1. Zr2TaNbGe2 [Immm], +1.2% biaxial strain in the (001) plane: BEEF-vdW (remark: doubtful: the average over energy may be far from the value at the Fermi level itself, and can even change the other way) density of states within about 0.2 eV of the Fermi energy 0.504 states/eV per atom
2. ordered CuScSe₁.₇₅S₀.₂₅ [#44]: PET-MAD-S 1.6 (machine-learned potential) K_0 63 GPa